Simulation summary

formula	symmetry	system	functional	remark	result
Pb3Be3S2Se4	Cm	-	r2SCANh	-	computed energy gap 1.7 eV
ordered Pt₅Se₀.₅S₃.₅	P1, no. 1	-	r2SCAN+rVV10	doubtful: it includes the strain energy of another functional's geometry	formation energy per atom -0.4 eV atom⁻¹
C₃H₅NO₂	P1̄, no. 2	-	rVV10	-	mh* (harmonic average over directions) 2.966 m_e
La₂TiZnSb₂O₂	P4̄m2, no. 115	-	HSE06	-	bulk modulus B 73 GPa
Li4SnSiS6	P1	+1.5% uniaxial strain along [100]	PBEsol	-	strong-absorption onset (α = 10 μm⁻¹) 2.715 eV; power reflection coefficient at 589 nm 19.50 %; index of refraction n for 589 nm light 2.582; extinction coefficient k at 589 nm 0.000; index of refraction n for 193 nm light 2.270; extinction coefficient k at 193 nm 1.496
ε-Ti2N	P42/mnm	-1.5% uniaxial strain along [001]	r2SCAN	-	mean strain normal to the load axis 0.308 %
lead magnesium tin sulfide (Pb₂MgSnS₄)	Pmm2, no. 25	fixed Pb₂CdSnS₄ cell	r2SCAN	-	power reflection coefficient at 589 nm 40.12 %; index of refraction n for 589 nm light 4.106; extinction coefficient k at 589 nm 1.165; index of refraction n for 193 nm light 1.312; extinction coefficient k at 193 nm 1.642
AlTaO4	Cmcm	-	PBEsol	-	Debye temperature derived from elastic moduli 407.6 K
Ti₃AsO₂	P3̄m1, no. 164	-	HSE06	-	lowest ω_opt(Γ) (< 0 if imaginary) 137.2 cm-1
zirconium platinum nickel germanide (Zr₂PtNiGe₂)	R3m, no. 160	-	MACE-MPA-0 (machine-learned potential)	-	lowest ω_opt(Γ) (< 0 if imaginary) 90.49 cm-1
GaAlNSb	P3m1, no. 156	-	HSE06	-	electronic density of states near the Fermi level (within about 0.2 eV) 0.298 states/eV per atom
mercury aluminum gallium telluride (Hg₂Al₃GaTe₈)	C2, no. 5	-	LAK	-	computed minimum vertical band gap 1.593 eV